{"formula": "a free-standing (0001) film of 2 cation layers cut from wurtzite (P63mc) ZnO", "case": "2×2 cell, with 2 × (F⁻ added on the positive face and H⁺ added on the negative face) per 36 Å² cell", "xc": "PBEsol on r2SCAN+rVV10 geometries", "remark": "not checked against measurements; sensitive to the arrangement of H", "vacuum level at the polarization's positive face minus that at its negative face [eV]": 1.71}
{"formula": "gaseous CuBr2", "case": "name: copper dibromide", "xc": "binary-encounter-Bethe (BEB) theory on Hartree-Fock orbitals with an ωB97M-V threshold", "remark": "not checked against measurements; Hartree-Fock's electronic state may differ from DFT's", "total electron-impact ionization cross section at 100 eV [Å²]": 10.3, "total electron-impact ionization cross section at 200 eV [Å²]": 8.06, "total electron-impact ionization cross section at 500 eV [Å²]": 4.80, "total electron-impact ionization cross section at 1000 eV [Å²]": 2.97}
{"formula": "C", "sg": "Fd-3m", "case": "Ce on C's site, with the pure elements as reservoirs", "xc": "HSE06", "remark": "not converged with the cell's size; a hybrid suits this metal reservoir poorly; not checked against measurements", "formation energy with Fermi level in mid gap [eV]": 16.91, "most stable charge with Fermi level in mid gap [e]": 0.00, "formation energy with Fermi level at valence band top (charge +2) [eV]": 14.90, "formation energy with Fermi level at valence band top (charge +1) [eV]": 15.57, "formation energy with Fermi level at valence band top (charge 0) [eV]": 16.91, "formation energy with Fermi level at valence band top (charge -1) [eV]": 21.65}
{"formula": "the gas-phase dissociative ionization e⁻ + TaCl5(PMe3) → TaCl4(PMe3)⁺ + Cl + 2 e⁻", "xc": "r2SCAN-D4//ωB97X-D3(BJ)", "remark": "not checked against measurements", "thermochemical threshold energy at 0 K [eV]": 10.12}
{"formula": "the gas-phase dissociative electron attachment e⁻ + MnBr3 → MnBr2⁻ + Br", "xc": "ωB97M-V//ωB97X-D3(BJ)", "remark": "not checked against measurements", "thermochemical threshold energy at 0 K [eV]": -0.72}
{"formula": "Al", "sg": "Fm-3m", "case": "interstitial N at the intrinsic stacking fault on (111), relative to its lowest site in the bulk", "xc": "RPBE on rescaled r2SCAN geometries (VASP)", "remark": "not checked against measurements", "site energy (0.8 Å from the fault's middle, beside 4 Al) [eV]": -0.032}
{"formula": "amorphous In-Ga-Zn oxide (In:Ga:Zn = 3:1:2)", "case": "In atom (neighbours O at 2.05, 2.08, 2.20 and 2.29 Å; nearest metal In at 3.23 Å; 1.92 Å from the defect) with the most spin in its sphere at an O vacancy (charge +1; the missing O was bonded to 2 In and 1 Ga; nearest metals In at 1.9 Å, In at 2.1 Å, Ga at 2.3 Å, In at 3.3 Å and In at 3.7 Å)", "xc": "LAK on r2SCAN geometries", "remark": "not checked against measurements; a learned potential made the glass; it may ionize in a larger cell; the isotropic part lacks core polarization; this form is never the stable one in HSE06", "isotropic ¹¹⁵In hyperfine coupling [MHz]": 1599, "principal ¹¹⁵In hyperfine value (smallest in size) [MHz]": 1528, "principal ¹¹⁵In hyperfine value (middle in size) [MHz]": 1532, "principal ¹¹⁵In hyperfine value (largest in size) [MHz]": 1738}
{"formula": "the gas-phase reaction TiEt4 + H2S → TiEt3(SH) + C2H6", "xc": "PBE0-D3(BJ)", "remark": "not checked against measurements", "reaction enthalpy at 298 K [kJ/mol]": -144.1, "reaction entropy at 298 K and 1 bar [J/(mol K)]": -6}
{"formula": "Ga-Zn-O in the amorphous phase (Ga:Zn at. ratio 5:1)", "case": "O vacancy holding one H (charge 0; as H on metal; the missing O was bonded to 3 Ga; nearest metals Ga at 1.5 Å, Ga at 1.8 Å, Ga at 2.1 Å, Ga at 3.2 Å and Ga at 3.7 Å)", "xc": "HSE06", "remark": "not checked against measurements; a learned potential made the glass", "energy relative to the mean of the two neighbouring charge states (positive if this form is never stable) [eV]": 1.35}
{"formula": "amorphous SiO2 with 4.1 OH per nm²", "case": "reaction C2H2N3* + H* → triazole at a full inhibitor layer of 1,2,4-triazole (bound by triazole + OH* → C2H2N3* + H2O; 3.4 per nm²), 1.45 nm² cell", "xc": "r2SCAN+rVV10", "remark": "one patch of a glass that a learned potential made; the slab has a lower form", "length of the new O-Si bond in the product [Å]": 1.67}
{"formula": "dissociative (e,2e) ionization of gas-phase Sb(CF3)Cl2 to CF3⁺ and neutral SbCl2", "xc": "B2GP-PLYP-D3(BJ)//ωB97X-D3(BJ)", "remark": "not checked against measurements", "thermochemical threshold energy at 0 K [eV]": 11.27}
{"formula": "gas-phase dissociative ionization e⁻ + Ta(NtBu)(NMe2)3 → Ta(NMe2)3 + NtBu⁺ (rearranged) + 2 e⁻", "xc": "r2SCAN-D4//ωB97X-D3(BJ)", "remark": "not checked against measurements", "thermochemical threshold energy at 0 K [eV]": 11.99}
{"formula": "2-atom Mo nanocluster on the (0001) face of 4H-SiC, with one hydrogen atom bound to each outermost silicon atom", "case": "lowest form found, including any reaction with the surface", "xc": "HSE06+D3(BJ)//r2SCAN+rVV10", "remark": "the same calculation in r2SCAN+rVV10 missed its lab check; it reacts with the surface, and a lower structure may well be missing; the program warned about an electronic state", "binding energy per atom against isolated adatoms (positive if bound) [eV]": 1.22}
{"formula": "Rh(PF3) on the (211) surface of rhodium", "xc": "r2SCAN+rVV10//rev-vdW-DF2", "remark": "the same calculation in rev-vdW-DF2 missed its lab check; some starts fell apart, so it may be short-lived; the slab's lower magnetic state isn't used", "formation energy (against Rh(s), HF(g), PH3(g) and H2(g)) [eV]": -3.18}
{"formula": "a-Si:H (10% H, H12Si108 cell)", "case": "reaction Si-Si + H2 → Si-H + H-Si of one molecule with one Si-Si bond, at one 2.44 Å bond picked as typical, with the attacked Si bonded to 4 Si, and the leaving Si to 4 Si at angles of 99°, 107° and 132° to the bond", "xc": "rev-vdW-DF2 on r2SCAN+rVV10 geometries", "remark": "the same calculation in r2SCAN+rVV10 missed its lab check on reaction energies; a learned potential made the glass; some cells of the glass have a lower form", "reaction energy (from the free gas and the empty glass, negative if favourable) [eV]": 0.78}
{"formula": "fluorinated β-Ga2O3(010), with 11.6 F per nm²", "case": "reaction Ga(acac)* + F* + Sn(acac)2(g) → Ga(acac)2* + SnF(acac)(g) at a top Ga atom (originally bonded to 3 F and 2 O), 1.37 nm² cell", "xc": "rev-vdW-DF2//r2SCAN+rVV10", "remark": "not checked against measurements; a state may be metastable; the surface is metastable, as it has a lower form", "reaction energy of the ligand's uptake [eV]": -0.32}
{"formula": "hydroxyl-terminated α-Al2O3(0001), 15.3 bridging OH per nm²", "case": "reaction O-H* + Hf(NEt2)4 → O-Hf(NEt2)3* + HNEt2 (first ligand exchange), 1.37 nm² cell", "xc": "HSE06-D3(BJ)//r2SCAN+rVV10", "remark": "not checked against measurements", "adsorption energy before reaction (negative if bound) [eV]": -1.36, "reaction energy (from the separated reactants to the separated products, at the best site found) [eV]": -2.23, "reaction energy (from the separated reactants to the adsorbed products, before desorption) [eV]": -0.63}
{"formula": "P-doped silica glass (PSG, atomic P/Si = 1/8, Si32P4O74 supercell)", "case": "reaction P=O + HF → P(F)-OH of one molecule with one P=O bond, at one 1.46 Å bond picked as typical, with the attacked P bonded to 4 O, and the double bond's O to 1 P", "xc": "rev-vdW-DF2 on r2SCAN+rVV10 geometries", "remark": "the same calculation in r2SCAN+rVV10 missed its lab check on reaction energies; the glass is a bond-switching model", "reaction energy (from the free gas and the empty glass, negative if favourable) [eV]": 0.02}
{"formula": "gaseous InMe2(OPh)", "case": "name: dimethyl(phenoxo)indium", "xc": "binary-encounter-Bethe (BEB) theory on Hartree-Fock orbitals with an ωB97M-V threshold", "remark": "not checked against measurements", "total electron-impact ionization cross section at 50 eV [Å²]": 22.3, "total electron-impact ionization cross section at 70 eV [Å²]": 23.8, "total electron-impact ionization cross section at 100 eV [Å²]": 23.4, "total electron-impact ionization cross section at 200 eV [Å²]": 18.9, "total electron-impact ionization cross section at 500 eV [Å²]": 11.3, "total electron-impact ionization cross section at 1000 eV [Å²]": 6.91}
{"formula": "elementary step Al(N(CH3)2)F* → N(CH3)2* + AlF* on RuAl(100) (Al termination)", "xc": "r2SCAN+rVV10//rev-vdW-DF2", "remark": "this method puts whole depositions too far uphill", "reaction energy (each species adsorbed separately) [eV]": 1.01}
{"formula": "InGaZnO4", "sg": "P2/m", "case": "N on O's site next to Si on Ga's site, Ga and Zn ordered in rows, charge +1, spin 1/2, on the O site with 2 Ga and 2 Zn at a mean 2.03 Å, about C1 symmetry, nucleus: In with 6 O at 2.13 to 2.28 Å, 3.26 Å from the atom with the most spin", "xc": "r2SCAN on HSE06 geometries", "remark": "the sign means little, as η is near 1", "quadrupole coupling eQVzz/h of ¹¹⁵In [MHz]": 162}
{"formula": "gas-phase dissociation 4-FC6H4NH2 → C6H6N (SMILES Nc1cc[c]cc1) + F", "case": "parent molecule: 4-fluoroaniline", "xc": "PBE0-D3(BJ)//ωB97X-D3(BJ)", "remark": "not checked against measurements", "bond dissociation energy at 0 K [eV]": 5.36}
{"formula": "PH3 adsorbed on Mo(110), with half a layer of O in threefold hollows (2×1)", "case": "coverage 0.89 per nm², intact", "xc": "vdW-DF2", "remark": "not checked against measurements", "adsorption energy (negative if bound) [eV]": -0.70}
{"formula": "HfSiO4", "sg": "I41/amd", "case": "vacancy of O next to a vacancy of O, charge -3, spin 1/2, about C1 symmetry, nucleus: Hf with 6 O at 2.19 to 2.68 Å and 1 Hf at 3.06 Å, with the most spin", "xc": "HSE06", "remark": "hardly checked against measurements for such a metal; the orbital term is left out, and may be large; the isotropic part lacks core polarization", "principal ¹⁷⁷Hf hyperfine value (smallest in size) [MHz]": -27.3, "principal ¹⁷⁷Hf hyperfine value (middle in size) [MHz]": -31.4, "principal ¹⁷⁷Hf hyperfine value (largest in size) [MHz]": -59.3}